First-principles data

Within SCAN0, AlSbO4 (space group Cmcm) is found to have a calculated energy gap of 4.31 eV. Within HSE06, Ti2O (space group Pnnm) is found to have a calculated energy gap of 0.00 eV. GaInSe<sub>2</sub>Te (space group Cm) (-0.75% (001) biaxial strain) was studied in rSCAN, where its calculated energy gap equals 0.00 eV. Bi<sub>2</sub>O<sub>2</sub>S (space group Pnnm) was studied in HSE06, where its calculated energy gap equals 1.60 eV. Within HSEsol, the calcium silver zinc silicide CaAgZnSi<sub>2</sub> (space group I-4m2) (+3% (001) biaxial strain) is found to have a calculated energy gap of 0.00 eV. the Ca-Al-Cu compound CaAl<sub>2</sub>Cu<sub>4</sub> (space group I4/mmm) (in the CaMg<sub>2</sub>Cu<sub>4</sub> lattice) was studied in GGA-PBEsol, where its calculated energy gap equals 0.00 eV. Within HSE12s, full-Heusler AlFe<sub>2</sub>Ta (space group Fm-3m) (+2.4% (110) biaxial strain, out-of-plane dimension fixed) is found to have a calculated energy gap of 1.67 eV. Within HSE06, the Y-Pd-Li compound YPdLi<sub>4</sub> (space group F-43m) is found to have a calculated energy gap of 0.00 eV. Within DD-RSH-CAM, Ba2PtSe (space group R-3m) is found to have a calculated energy gap of 2.22 eV. Within r2SCAN+D3(BJ), ordered Mg<sub>0.5</sub>Hg<sub>0.25</sub>Zn<sub>0.25</sub>Se (space group Pmm2) is found to have a calculated energy gap of 1.50 eV. rhombohedral In<sub>2</sub>ZnS<sub>4</sub> (+1% (0001) biaxial strain) was studied in HSE06+D3, where its calculated energy gap equals 1.24 eV. Measurements on unstrained In2ZnS4 (R3m) find a band gap of 2.86 eV (300 K, direct, allowed, optical). Nb4AsP3 (space group C2) (-1.5% biaxial strain in the (001) plane) was studied in HSE06, where its calculated energy gap equals 0.00 eV. In2Ga4P3As3 (space group P3m1) was studied in r2SCAN+SOC, where its calculated energy gap equals 0.47 eV. Within B3LYP, orthorhombic tridymite (SiO<sub>2</sub>) (space group C222<sub>1</sub>) is found to have a calculated energy gap of 7.61 eV. Measurements on SiO2 (hexagonal, P3121) find a band gap of 8.9 eV (direct). Within HSE06, ZrCuAl (space group P63/mmc) is found to have a calculated energy gap of 0.00 eV. Within TM, the Ba-Au-Sn compound BaAu<sub>2</sub>Sn<sub>2</sub> (space group P2<sub>1</sub>/m) is found to have a calculated energy gap of 0.00 eV. Within HSE12, the Ca-Zn-Al compound CaZn<sub>2</sub>Al<sub>2</sub> (space group Fmmm) is found to have a calculated energy gap of 0.00 eV. NbVCN (space group R-3m) was studied in PBEsol+DMFT, where its calculated energy gap equals 0.00 eV. Within HSE06, Ge<sub>2</sub>Si<sub>3</sub>C<sub>2</sub> (space group R3m) (P = 6 GPa) is found to have a calculated energy gap of 0.00 eV. the zirconium nitride Zr<sub>2</sub>N (space group Pnnm) was studied in rSCAN, where its calculated energy gap equals 0.00 eV. the strontium gold arsenide Sr<sub>2</sub>AuAs (space group Fm-3m) was studied in r2SCAN0, where its calculated energy gap equals 1.54 eV. the calcium bismuth oxide Ca<sub>2</sub>Bi<sub>2</sub>O<sub>7</sub> (space group C2/m) was studied in TASK, where its calculated energy gap equals 1.94 eV. the Mg-Zn-Ga compound Mg<sub>4</sub>ZnGa (space group P4/mmm) was studied in HSE06, where its calculated energy gap equals 0.00 eV. Within HSE06, Ta2Nb2AsN3 (space group Pmm2) is found to have a calculated energy gap of 0.40 eV. Within SCAN0, InNaSiO<sub>4</sub> (space group I-4) is found to have a calculated energy gap of 5.52 eV. Within HSE06, NbNi3Al4 (space group Pm) is found to have a calculated energy gap of 0.00 eV. the Lu-Zr compound LuZr<sub>3</sub> (space group Pmm2) was studied in HSE06, where its calculated energy gap equals 0.00 eV. the lead titanium oxide PbTiO<sub>3</sub> (space group P2<sub>1</sub>/m) (+3% (100) biaxial strain) was studied in HSE06, where its calculated energy gap equals 4.11 eV. Within DD-r2SCANH, KCsS (space group P63/mmc) is found to have a calculated energy gap of 3.44 eV. SbSeCl (space group C2/m) (+2% (100) biaxial strain) was studied in r2SCAN+D3(BJ), where its calculated energy gap equals 1.03 eV. Within RS-DDH, H<sub>2</sub>InI<sub>5</sub> (space group P1) is found to have a calculated energy gap of 4.02 eV. the potassium strontium tin sulfide K<sub>2</sub>SrSnS<sub>4</sub> (space group I-42m) (-3% (001) biaxial strain) was studied in HSE06, where its calculated energy gap equals 3.46 eV.